Si on Hf's site near the interface of monoclinic HfO2(001) on amorphous SiO2 (3.9 Å into monoclinic HfO2 from interface 1, site bonded to 7 O) was studied in TASK (remark: one site in one model; a metastable level in HSE06; includes a wider rearrangement of the stack; involves a charge at which the stack's own anions bond to each other; the same calculation in HSE06 missed its lab check), where its defect level (+2/+1) measured from the valence band edge of monoclinic HfO2 equals 0.90 eV.